Computed values

r²SCAN run on η-trimanganese dinitride(1 1 0) surface, 4.0 Å slab (remark: not the ground state) finished: DOS within ~0.2 eV of EF = 0.581 states/eV per atom, near-EF spin polarization = 53.90 %, max. atomic spin moment ms = 3.742 μ_B
r²SCAN run on BaRh2GeP, (100)-oriented slab, about 8 Å thick, with ruthenium in place of the outermost rhodium finished: DOS within ~0.2 eV of EF = 0.490 states/eV per atom
PBEsol run on HfPdSb(0 1 0) surface (space group Pnma), 10.9 Å slab finished: DOS within ~0.2 eV of EF = 0.583 states/eV per atom
r²SCAN run on Co5Ga4Al(1 0 1) surface (space group P4/mmm), 11.1 Å slab (remark: doubtful) finished: DOS within ~0.2 eV of EF = 0.402 states/eV per atom, near-EF spin polarization = 21.39 %, max. atomic spin moment ms = 1.821 μ_B
HSE12s run on Sc3Ga, (10-10)-oriented slab, about 11 Å thick, with iron in place of the outermost scandium finished: DOS within ~0.2 eV of EF = 0.464 states/eV per atom, near-EF spin polarization = 5.11 %, max. atomic spin moment ms = 3.354 μ_B
LDA run on Ca8Rh (space group Fm-3m) (remark: doubtful) finished: DOS within ~0.2 eV of EF = 0.795 states/eV per atom
r²SCAN run on LaAg5Zn7(1 0 0) surface (space group C2), 13.7 Å slab finished: DOS within ~0.2 eV of EF = 0.452 states/eV per atom
PBEsol run on YTi2S4I(1 0 1) surface (space group P4/mmm), 8.3 Å slab (remark: doubtful: the cells may differ in a second way, such as a distortion that only some of them made, so their differences needn't come from the stated change) finished: DOS within ~0.2 eV of EF = 0.607 states/eV per atom
PBEsol run on Mg3La4Co2(1 1 0) surface (space group P2/m), 13.2 Å slab finished: DOS within ~0.2 eV of EF = 0.907 states/eV per atom
LDA run on ZrCo2Al(1 1 0) surface (space group Fm-3m), 10.6 Å slab (remark: doubtful) finished: DOS within ~0.2 eV of EF = 0.676 states/eV per atom
r²SCAN run on UVC2(1 0 0) surface (space group Pnma), 5.5 Å slab finished: DOS within ~0.2 eV of EF = 0.690 states/eV per atom, near-EF spin polarization = 45.75 %
PBEsol run on strontium monogermanide, (001)-oriented slab, about 10 Å thick, with barium in place of the outermost strontium finished: DOS within ~0.2 eV of EF = 0.627 states/eV per atom
PBEsol run on Zr3C2N (space group P-3m1), (10-10) surface, 5.7 Å film finished: DOS within ~0.2 eV of EF = 0.690 states/eV per atom
WC run on LiCaSn(11-20) surface (space group P-6m2), 4.9 Å slab finished: DOS within ~0.2 eV of EF = 0.452 states/eV per atom
mBEEF run on ScOsGe (space group P-62m), (10-10) surface, 6.0 Å film finished: DOS within ~0.2 eV of EF = 0.857 states/eV per atom
SCAN+rVV10 run on SrPdAuAs2, (100)-oriented slab, slab thickness of about 9 Å, surface indexed in the ordered cell finished: DOS within ~0.2 eV of EF = 0.371 states/eV per atom